DFT results

An In atom (neighbours O at 2.13, 2.16, 2.18, 2.18 and 2.22 Å; nearest metal Ga at 3.10 Å; 2.36 Å from the defect) at an O vacancy (charge +1; the missing O was bonded to 3 In; nearest metals In at 1.8 Å, In at 2.3 Å, In at 2.4 Å, Ga at 2.9 Å and Ga at 3.5 Å) in amorphous InGaZnO4 (cooled at 3 K/ps) was studied in LAK on r2SCAN geometries (remark: not checked against measurements; a learned potential made the glass; it may ionize in a larger cell; the isotropic part lacks core polarization; this form is never the stable one in HSE06), where its isotropic hyperfine parameter a for In-115 equals 186 MHz, its A_min(¹¹⁵In) (hyperfine principal value of smallest magnitude) equals 180 MHz, its ¹¹⁵In hyperfine coupling tensor principal component (intermediate in magnitude) equals 180 MHz and its ¹¹⁵In hyperfine interaction along the principal axis of strongest coupling equals 199 MHz.